Computed values

When SnCs2ClBr5 (I4mm, no. 107) is calculated with DFT (PBEsol), the cell volume per atom is 34 A^3/atom. When SrAg6F8 (R-3) is calculated with PET-MAD-S 1.6 (machine-learned potential), the cell volume per atom is 16 A^3/atom.